DFT results

Within ωB97X-D3(BJ), the reaction MoO2I2 + CH3CH(CH3)OH → MoO2(CH3CH(CH3)O)I + HI in the gas phase is found to have a Mo-I distance (reacting bond in the first reactant) of 2.57 Å, a Mo-I Mayer bond order (reacting bond in the first reactant) of 1.12, a Hirshfeld charge on the Mo in the first reactant of 0.75 e, a H-O distance (reacting bond in the second reactant) of 0.96 Å and a H-O Mayer bond order (reacting bond in the second reactant) of 0.98.